an adlayer of CHC on Al/Rh-terminated RhAl(110), 1.01 nm² cell | r²SCAN+rVV10//rev-vdW-DF2 (remark: not checked against measurements) | adsorbate formation energy averaged over the layer, 8.9 nm⁻², with chemical potentials set by CH$_4$(g) and H$_2$(g) 4.26 eV | adsorbate formation energy averaged over the layer, 11.9 nm⁻², with chemical potentials set by CH$_4$(g) and H$_2$(g) 4.72 eV
clean α-Al$_2$O$_3$(0001), Cl atom (bonded to Al of the surface) of the adsorbed product of the step SiMe3Cl → SiMe3* + Cl*, coverage 0.73 per nm² | HSE06 ΔSCF on r²SCAN+rVV10 geometries (remark: its lab check passed, but had no case like this; the product may have lower forms) | Cl 2p3/2 BE (vs. E$_{vac}$ of the adsorbate-free surface, one-point calibration to experiment) 202.99 eV
amorphous-phase TiO$_2$, one H2O molecule, at one cell's bottleneck, centred 1.59 Å from the nearest atom of the undisturbed glass, closest contact H to O 1.38 Å | r²SCAN+rVV10 (remark: not checked against measurements; a learned potential made the glass; bonds of the glass change; for the intact gas, which may also react with the glass; the gas reacts beyond the saddle; a lower path may be missing) | E$_a$ for permeation (highest transition state on the easiest route through the glass vs. the free gas) 2.10 eV | activation energy for diffusion, from the most stable site to the top of the easiest path through the glass 3.14 eV | ΔE$_{ZPE}$ for the barrier to permeation 0.11 eV
beta-Si$_3$N$_4$ (P6$_3$/m, No. 176), Al$_\text{Si}$–O$_\text{i}$ complex, charge -1, atom: N with 1 O at 1.51 Å, 2 Si at 1.74 Å and 1 Al at 1.95 Å, 1.5 Å from the defect | r2SCAN | N Bader charge q (ground state) -1.58 e | Δq$_{Bader}$(N) relative to the pristine bulk 0.73 e
the reaction MoO2(acac)2* + O* → MoO2(acac)* + CH3C(O)2CHC(CH3)O* on Mo(111), acac: acetylacetonate | RPBE//rev-vdW-DF2 (remark: the saddle is only one stage's, and another may be higher; the barrier may be too low, as DFT didn't follow the whole path; DFT didn't follow the whole path) | activation barrier with respect to the separately adsorbed reactants 0.99 eV
the aqueous cleavage of the Si-O bond of Si(CH3)2(OH)-OSi(OH)3 (a cluster model of a low-k organosilicate) by water, 3 further explicit waters, in pure water, an alternative to the lowest path found, associative path | PBE0-D3(BJ)/SMD//B3LYP-D4 (remark: this method missed its lab check) | largest free energy barrier at 25 °C measured from the reactants or any preceding minimum 130.2 kJ mol⁻¹
the reaction SiI3N(C(CH3)(NCH(CH3)2))(CH(CH3)2)* → SiI2N(C(CH3)(NCH(CH3)2))(CH(CH3)2)* + I* on Si-terminated NiSi2(111) | r²SCAN+rVV10//rev-vdW-DF2 (remark: the same calculation in rev-vdW-DF2 missed its lab check; a lower, chelated state may have been missed; the barrier may be too low, as DFT didn't follow the whole path) | forward barrier E$_a$,fwd, referenced to the adsorbed reactant 0.37 eV
single Mn atom on defective monolayer h-BN (free-standing, single B vacancy), where it lands, in a periodic sheet of 71 atoms | HSE06+rVV10 on r²SCAN+rVV10 geometries | highest occupied eigenvalue aligned to the electrostatic vacuum potential on the atom's side -5.24 eV | lowest unoccupied eigenvalue aligned to the electrostatic vacuum potential on the atom's side -3.27 eV
the gas-phase dissociative electron attachment e⁻ + TeEtCl → TeCl⁻ + C2H5 | r²SCAN-D4//ωB97X-D3(BJ) (remark: not checked against measurements) | thermochemical threshold at 0 K -0.27 eV
low-density a-InGaZnO$_4$ model with ρ = 4.75 g·cm⁻³, In atom (neighbours O at 2.10, 2.13, 2.23 and 2.33 Å; nearest metal Ga at 2.91 Å; 1.97 Å from the defect) with the most spin in its sphere at an O vacancy (charge +1; the missing O was bonded to 2 In and 1 Ga; nearest metals Ga at 1.9 Å, In at 2.0 Å, In at 2.5 Å, Ga at 3.3 Å and In at 3.7 Å) | LAK on r²SCAN geometries (remark: not checked against measurements; a learned potential made the glass; the isotropic part lacks core polarization; this form is never the stable one in HSE06) | ¹¹⁵In isotropic hyperfine coupling constant 2359 MHz | weakest principal hyperfine coupling to the indium-115 nucleus 2285 MHz | principal ¹¹⁵In hyperfine coupling constant of intermediate magnitude 2290 MHz | ¹¹⁵In HFCC (largest-magnitude principal component) 2501 MHz
gaseous SnH3Ph, name: trihydrido(phenyl)tin | PBE0-D3(BJ)//ωB97X-D3(BJ) (remark: not checked against measurements; the ion is at best metastable) | EA_adiab -0.22 eV | vertical detachment energy of the anion 1.26 eV
NbNiAs (Pnma, No. 62), r2SCAN structure, axes b < a < c | PBEsol | ⟨v$_F$⟩ 3.97 ×10⁵ m/s